When Y3Ga5SiO14 (space group P3) is calculated with DFT (r2SCAN), the ⟨V_Bader⟩(Y) is 13.0 Å³, the ⟨V_Bader⟩(Ga) is 7.8 Å³, the ⟨V_Bader⟩(Si) is 2.9 Å³ and the ⟨V_Bader⟩(O) is 13.8 Å³.
When LiGeF3 (space group R-3) is calculated with r2SCAN+rVV10, the ⟨V_Bader⟩(Li) is 2.8 Å³, the ⟨V_Bader⟩(Ge) is 21.4 Å³ and the ⟨V_Bader⟩(F) is 14.1 Å³.
When HfAgIn2 (space group P4/mmm) is calculated with DFT (r2SCAN), the interband imaginary permittivity ε″ at 0.5 eV is 20, the interband imaginary permittivity ε″ at 0.75 eV is 20, the interband imaginary permittivity ε″ at 1 eV is 19, the interband imaginary permittivity ε″ at 1.25 eV is 18, the interband imaginary permittivity ε″ at 1.5 eV is 19 and the interband imaginary permittivity ε″ at 2 eV is 25.
We ran r2SCAN+SOC on LiTaCoGa (space group F-43m) and found that its r2SCAN+SOC band gap is 1.12 eV.
When Zr3VFe8 (space group R3m) is calculated with DFT (r2SCAN), the electron occupation of the 4d subshell per zirconium atom is 3.2, the centre of gravity of the occupied Zr 4d states with respect to the Fermi energy is -2.44 eV, the electron occupation of the 3d subshell per vanadium atom is 3.8, the centre of gravity of the occupied V 3d states with respect to the Fermi energy is -2.09 eV, the electron occupation of the 3d subshell per iron atom is 6.7 and the centre of gravity of the occupied Fe 3d states with respect to the Fermi energy is -2.62 eV.
We ran DFT (r2SCAN) on Mg2Ir3Sn2 (space group R-3m) and found that its reflectivity at 450 nm is 46 %, its reflectivity at 550 nm is 55 %, its reflectivity at 633 nm is 55 % and its reflectivity at 650 nm is 55 %.
We ran DFT (r2SCAN) on Mg5In6Sn (space group Immm) and found that its Fermi-level DOS including spin-orbit effects is 0.38 per eV per atom.
We ran DFT (r2SCAN) on SrZn2Si2 (space group P4/nmm) and found that its Sr 4d PDOS at EF (states/eV/Sr atom) is 0.13, its Zn 3d PDOS at EF (states/eV/Zn atom) is 0.013 and its Si 3p PDOS at EF (states/eV/Si atom) is 0.31.
We ran DFT (r2SCAN) on ordered Mg0.5Zn0.5In7 (space group P4/mmm) and found that its cell volume per atom is 25 Å3/atom.
We ran r2SCAN+rVV10 on beta-Nb3Br8 and found that its K/G is 1.74, its vl is 3.24 km/s, its shear wave velocity is 1.85 km/s, its mean sound velocity vm is 2.05 km/s, its θ_Debye is 207 K and its minimum phonon thermal conductivity is 0.44 W/(m K).
When BiTi4S8 (space group F-43m) is calculated with hybrid DFT (HSE06), the theoretical band gap is 0.9 eV.
We ran DFT (r2SCAN) on Ti6AlSn (space group P-6m2) and found that its Vzz at the Al nucleus is -0.35 ×10²¹ V/m², its EFG asymmetry parameter η at the Al site is 0.00, its Al quadrupolar coupling magnitude is 1.25 MHz, its highest Al NQR frequency is 0.375 MHz, its Vzz at the Sn nucleus is -1.33 ×10²¹ V/m² and its EFG asymmetry parameter η at the Sn site is 0.00.